Computed values

formula; space group; method; result
MnAu₆Zn₅; P2/m; r²SCAN; "Mn 3d PDOS per atom integrated over occupied states 5.5; band center ε_3d − EF of occupied Mn states -3.57 eV; Au 5d PDOS per atom integrated over occupied states 9.8; band center ε_5d − EF of occupied Au states -5.14 eV; Zn 3d PDOS per atom integrated over occupied states 10; band center ε_3d − EF of occupied Zn states -7.89 eV"
TlAgPSe₃; P2₁/c; r²SCAN+rVV10; "Se 4p PDOS per atom integrated over occupied states 4.5; selenium 4p band centre (filled states only, valence band top at zero) -2.73 eV"
C₁₆H₁₂N₃O₄Re; P1̄; r²SCAN+rVV10; "C 2p PDOS per atom integrated over occupied states 2.6; carbon 2p band centre (filled states only, valence band top at zero) -5.53 eV; O 2p PDOS per atom integrated over occupied states 4.5; oxygen 2p band centre (filled states only, valence band top at zero) -5.15 eV"
Pr₂CuO₄; Cmce; r²SCAN+U; "Pr 5d PDOS per atom integrated over occupied states 1.3; praseodymium 5d band centre (filled states only, valence band top at zero) -3.04 eV; Cu 3d PDOS per atom integrated over occupied states 9.2; copper 3d band centre (filled states only, valence band top at zero) -3.53 eV; O 2p PDOS per atom integrated over occupied states 5.0; oxygen 2p band centre (filled states only, valence band top at zero) -2.66 eV"
Ca₃Pt₇B₂; R3̄m; r²SCAN; "Pt 5d PDOS per atom integrated over occupied states 9.0; band center ε_5d − EF of occupied Pt states -3.63 eV; B 2p PDOS per atom integrated over occupied states 2.6; band center ε_2p − EF of occupied B states -5.35 eV"
β-CaCu; -; r²SCAN; "Cu 3d PDOS per atom integrated over occupied states 9.9; band center ε_3d − EF of occupied Cu states -3.04 eV"
Rb₂BeMnS₄; Fddd; r²SCAN+rVV10; "Rb 4p PDOS per atom integrated over occupied states 6.0; rubidium 4p band centre (filled states only, valence band top at zero) -10.61 eV; Mn 3d PDOS per atom integrated over occupied states 5.3; manganese 3d band centre (filled states only, valence band top at zero) -2.92 eV; S 3p PDOS per atom integrated over occupied states 4.8; sulfur 3p band centre (filled states only, valence band top at zero) -2.39 eV"
KAuI6; P-1; r²SCAN+rVV10; "K 3p PDOS per atom integrated over occupied states 6.0; potassium 3p band centre (filled states only, valence band top at zero) -13.20 eV; Au 5d PDOS per atom integrated over occupied states 9.4; gold 5d band centre (filled states only, valence band top at zero) -4.22 eV; I 5p PDOS per atom integrated over occupied states 5.2; iodine 5p band centre (filled states only, valence band top at zero) -1.77 eV"
Pd₈Si₂Sb; C2/m; r²SCAN; "Pd 4d PDOS per atom integrated over occupied states 9.3; band center ε_4d − EF of occupied Pd states -3.23 eV; Si 3p PDOS per atom integrated over occupied states 2.7; band center ε_3p − EF of occupied Si states -4.67 eV; Sb 5s PDOS per atom integrated over occupied states 1.6; band center ε_5s − EF of occupied Sb states -10.23 eV"
Al(OH)₂Br·2H₂O; C2/c; r²SCAN+rVV10; "Br 4p PDOS per atom integrated over occupied states 5.6; bromine 4p band centre (filled states only, valence band top at zero) -0.27 eV"
Ag(BF4)F; C2/c; r²SCAN; "Ag 4d PDOS per atom integrated over occupied states 9.3; silver 4d band centre (filled states only, valence band top at zero) -1.97 eV; B 2p PDOS per atom integrated over occupied states 0.8; boron 2p band centre (filled states only, valence band top at zero) -5.76 eV; F 2p PDOS per atom integrated over occupied states 5.6; fluorine 2p band centre (filled states only, valence band top at zero) -3.39 eV"
ZrVZn₄; F4̄3m; r²SCAN; "Zr 4d PDOS per atom integrated over occupied states 3.6; band center ε_4d − EF of occupied Zr states -2.23 eV; V 3d PDOS per atom integrated over occupied states 4.1; band center ε_3d − EF of occupied V states -1.55 eV; Zn 3d PDOS per atom integrated over occupied states 9.9; band center ε_3d − EF of occupied Zn states -7.73 eV"
La5Sn2; C2/c; r²SCAN; "La 5d PDOS per atom integrated over occupied states 2.2; band center ε_5d − EF of occupied La states -1.25 eV; La 4f PDOS per atom integrated over occupied states 0.1; band center ε_4f − EF of occupied La states -0.97 eV; Sn 5s PDOS per atom integrated over occupied states 1.3; band center ε_5s − EF of occupied Sn states -7.09 eV"
CaGdAl3O7; P21; r²SCAN; "O 2p PDOS per atom integrated over occupied states 5.2; oxygen 2p band centre (filled states only, valence band top at zero) -1.85 eV"
V₃SBr₄Cl₃; Cm; r²SCAN+U+rVV10; "V 3d PDOS per atom integrated over occupied states 3.5; vanadium 3d band centre (filled states only, valence band top at zero) -1.89 eV; S 3p PDOS per atom integrated over occupied states 4.6; sulfur 3p band centre (filled states only, valence band top at zero) -2.08 eV; Br 4p PDOS per atom integrated over occupied states 5.4; bromine 4p band centre (filled states only, valence band top at zero) -2.52 eV"
Zr6IrPd5; Immm; r²SCAN; "Zr 4d PDOS per atom integrated over occupied states 2.9; band center ε_4d − EF of occupied Zr states -2.54 eV; Ir 5d PDOS per atom integrated over occupied states 7.9; band center ε_5d − EF of occupied Ir states -3.60 eV; Pd 4d PDOS per atom integrated over occupied states 9.2; band center ε_4d − EF of occupied Pd states -3.79 eV"
(NH₄)₂Mn(SO₄)F₃; P2₁/c; r²SCAN+U+rVV10; "N 2p PDOS per atom integrated over occupied states 4.2; nitrogen 2p band centre (filled states only, valence band top at zero) -7.15 eV; H 1s PDOS per atom integrated over occupied states 0.4; hydrogen 1s band centre (filled states only, valence band top at zero) -7.40 eV; Mn 3d PDOS per atom integrated over occupied states 4.8; manganese 3d band centre (filled states only, valence band top at zero) -3.45 eV"
PbUF₆; Cmme; r²SCAN+U; "Pb 6s PDOS per atom integrated over occupied states 1.9; lead 6s band centre (filled states only, valence band top at zero) -6.41 eV; Pb 6p PDOS per atom integrated over occupied states 0.6; lead 6p band centre (filled states only, valence band top at zero) -5.63 eV; U 6d PDOS per atom integrated over occupied states 1.2; uranium 6d band centre (filled states only, valence band top at zero) -5.72 eV"
Pt₂Cu₃Ga₈; Cmmm; r²SCAN; "Ga 4p PDOS per atom integrated over occupied states 2.2; band center ε_4p − EF of occupied Ga states -4.09 eV"
K6AuI5; C2/m; r²SCAN+rVV10; "K 3p PDOS per atom integrated over occupied states 6.0; potassium 3p band centre (filled states only, valence band top at zero) -12.47 eV; Au 5d PDOS per atom integrated over occupied states 10; gold 5d band centre (filled states only, valence band top at zero) -0.85 eV; I 5p PDOS per atom integrated over occupied states 5.7; iodine 5p band centre (filled states only, valence band top at zero) -0.84 eV"
BaPd₃Pt₂; P6/mmm; r²SCAN; "Ba 5p PDOS per atom integrated over occupied states 6.0; band center ε_5p − EF of occupied Ba states -12.55 eV; Pd 4d PDOS per atom integrated over occupied states 9.3; band center ε_4d − EF of occupied Pd states -2.49 eV; Pt 5d PDOS per atom integrated over occupied states 9.1; band center ε_5d − EF of occupied Pt states -2.44 eV"
Ag₅Ga₃; Immm; r²SCAN; "Ag 4d PDOS per atom integrated over occupied states 9.8; band center ε_4d − EF of occupied Ag states -5.27 eV; Ga 4s PDOS per atom integrated over occupied states 1.4; band center ε_4s − EF of occupied Ga states -6.18 eV; Ga 4p PDOS per atom integrated over occupied states 2.4; band center ε_4p − EF of occupied Ga states -3.71 eV"
C₂₂H₃₂N₈O₁₀PtS₄; P1̄; r²SCAN+rVV10; "C 2p PDOS per atom integrated over occupied states 2.5; carbon 2p band centre (filled states only, valence band top at zero) -6.22 eV; O 2p PDOS per atom integrated over occupied states 4.8; oxygen 2p band centre (filled states only, valence band top at zero) -4.48 eV; S 3p PDOS per atom integrated over occupied states 4.3; sulfur 3p band centre (filled states only, valence band top at zero) -3.07 eV"
NiCu2Au; I-4m2; r²SCAN; "Ni 3d PDOS per atom integrated over occupied states 9.0; band center ε_3d − EF of occupied Ni states -1.11 eV; Cu 3d PDOS per atom integrated over occupied states 9.8; band center ε_3d − EF of occupied Cu states -2.69 eV; Au 5d PDOS per atom integrated over occupied states 9.7; band center ε_5d − EF of occupied Au states -5.14 eV"
MgC2O4; P21/c; r²SCAN; "C 2p PDOS per atom integrated over occupied states 1.8; carbon 2p band centre (filled states only, valence band top at zero) -6.50 eV; O 2p PDOS per atom integrated over occupied states 4.8; oxygen 2p band centre (filled states only, valence band top at zero) -3.47 eV"
In2CrF5; C2/m; r²SCAN+U+rVV10; "In 5s PDOS per atom integrated over occupied states 1.7; indium 5s band centre (filled states only, valence band top at zero) -2.18 eV; In 5p PDOS per atom integrated over occupied states 0.6; indium 5p band centre (filled states only, valence band top at zero) -4.06 eV; Cr 3d PDOS per atom integrated over occupied states 3.9; chromium 3d band centre (filled states only, valence band top at zero) -3.70 eV"
SrPd₄Bi₁₂; Im3̄; r²SCAN+rVV10; "Pd 4d PDOS per atom integrated over occupied states 9.3; band center ε_4d − EF of occupied Pd states -3.54 eV; Bi 6s PDOS per atom integrated over occupied states 1.9; band center ε_6s − EF of occupied Bi states -11.03 eV; Bi 6p PDOS per atom integrated over occupied states 3.2; band center ε_6p − EF of occupied Bi states -2.89 eV"
Fr₂TlAlCl₆; Fm3̄m; r²SCAN+rVV10; "Tl 6s PDOS per atom integrated over occupied states 1.9; thallium 6s band centre (filled states only, valence band top at zero) -2.75 eV; Tl 6p PDOS per atom integrated over occupied states 0.8; Al 3p PDOS per atom integrated over occupied states 1.6; Cl 3p PDOS per atom integrated over occupied states 5.6; chlorine 3p band centre (filled states only, valence band top at zero) -1.75 eV"
Ba₅NbN₅; Pbcm; r²SCAN; "Ba 5p PDOS per atom integrated over occupied states 5.9; barium 5p band centre (filled states only, valence band top at zero) -12.60 eV; Nb 4d PDOS per atom integrated over occupied states 3.4; niobium 4d band centre (filled states only, valence band top at zero) -2.59 eV; N 2p PDOS per atom integrated over occupied states 4.5; nitrogen 2p band centre (filled states only, valence band top at zero) -1.44 eV"
TiPt2Ga2; Pmmn; r²SCAN; "Ti 3d PDOS per atom integrated over occupied states 2.7; band center ε_3d − EF of occupied Ti states -2.57 eV; Pt 5d PDOS per atom integrated over occupied states 8.9; band center ε_5d − EF of occupied Pt states -4.17 eV; Ga 4s PDOS per atom integrated over occupied states 1.2; band center ε_4s − EF of occupied Ga states -7.02 eV"
VZnGa; P4/nmm; r²SCAN; "V 3d PDOS per atom integrated over occupied states 4.0; band center ε_3d − EF of occupied V states -1.32 eV; Zn 3d PDOS per atom integrated over occupied states 10; band center ε_3d − EF of occupied Zn states -7.77 eV; Ga 4s PDOS per atom integrated over occupied states 1.3; band center ε_4s − EF of occupied Ga states -6.81 eV"
YMoO₃; Pnma; r²SCAN+U; "Y 4d PDOS per atom integrated over occupied states 1.2; yttrium 4d band centre (filled states only, valence band top at zero) -4.26 eV; Mo 4d PDOS per atom integrated over occupied states 4.1; molybdenum 4d band centre (filled states only, valence band top at zero) -2.81 eV; O 2p PDOS per atom integrated over occupied states 5.0; oxygen 2p band centre (filled states only, valence band top at zero) -3.84 eV"